First-principles data

1. bare TiN(100), reaction C12H28NSi* → CH3* + C11H25NSi* at a full inhibitor layer of (dimethylamino)dimethyl(octyl)silane (bound by SiMe2(nOct)(NMe2) → SiC12H28N* + ½ H2; 1.1 per nm²), 1.78 nm² cell: r2SCAN+rVV10 (remark: the saddle may be that of another motion) d<sub>TS</sub>(Si–C) of the bond cleaved in the reaction 2.59 Å, lower limit on the imaginary-mode wavenumber at the TS 127 1/cm, zero-point energy correction to the activation energy -0.05 eV
2. bare Ru(0001), reaction C7H18NSi* → CH2* + C6H16NSi* at a full inhibitor layer of (diethylamino)trimethylsilane (bound by SiMe3(NEt2) → SiC7H18N* + ½ H2; 1.9 per nm²), 1.57 nm² cell: r2SCAN+rVV10 d<sub>TS</sub>(Si–C) of the bond cleaved in the reaction 2.08 Å, lower limit on the imaginary-mode wavenumber at the TS 144 1/cm, zero-point energy correction to the activation energy -0.04 eV